DFT results

## ordered Mg0.75Zn0.25O in Pm-3m, temperature: 300, grain: 20
DFT-r2SCAN results
phonon thermal conductivity κph in the direction where it is highest, from the Boltzmann equation with r2SCAN at room temperature: 23.26 W m-1 K-1
direction-averaged phonon thermal conductivity of the isotopically pure crystal at room temperature from the Boltzmann transport equation with r2SCAN: 24.14 W m-1 K-1
fractional four-phonon contribution to the inverse lifetime of heat-carrying phonons at room temperature from Boltzmann transport theory at the r2SCAN level: 7.9 %
r2SCAN BTE mean free path Λ50 at 50% thermal conductivity accumulation at room temperature: 150.4 nm
r2SCAN-BTE κl ∥ a at room temperature: 23.26 W m-1 K-1
b-axis lattice thermal conductivity at room temperature from the Boltzmann transport equation with r2SCAN: 23.26 W m-1 K-1

## Be2Si2AsP3 in C2
DFT-r2SCAN results
phonon thermal conductivity κph in the direction where it is highest, from the Boltzmann equation with r2SCAN at room temperature: 85.93 W m-1 K-1